DFT results

| Crystal | Symmetry | Functional | Birefringence at 248 nm from the HSE06 band structure | HSE06 refractive index at 248 nm |
|---|---|---|---|---|
| BaMnPF | P4/nmm | DFT-HSE06 | 0.440 | 2.12 |